First-principles data

Formula; Symmetry; Method; Remark; E_form [eV/atom]
TmFe2Al; Pnma, orthorhombic; DFT-PBE; -; -0.11
ordered MgIn0.5Ga0.5AlO4; Pm, monoclinic; DFT-PBE; -; -2.44
Ag2SnF6; P-31m, trigonal; PBE+D3; doubtful: it includes the strain energy of another functional's geometry; -1.87
TaZrN2; P-6m2; PET-MAD-S 1.6 (machine-learned potential); -; -1.64
WReSe3Te; P3m1; SCAN; doubtful: it includes the strain energy of another functional's geometry; -0.13
MgHfTa2O8; P2, monoclinic; TPSS; doubtful: it includes the strain energy of another functional's geometry; -3.06
Sb2TiScO6; Pmm2; DFT-r2SCAN; doubtful: it includes the strain energy of another functional's geometry; -2.30
HfTi2Si2; I4/mmm; SevenNet-0 (machine-learned potential); -; -0.74
LiMnVF6; P42nm; DFT (LDA); doubtful: it includes the strain energy of another functional's geometry; -2.75
Rb3As5O9; P31m; DFT-PBEsol; -; -1.47
GeSSe; Pc, monoclinic; DFT-r2SCAN; doubtful: it includes the strain energy of another functional's geometry; -0.33
FePt2Ni; P3m1, trigonal; LAK; doubtful: it includes the strain energy of another functional's geometry; -0.10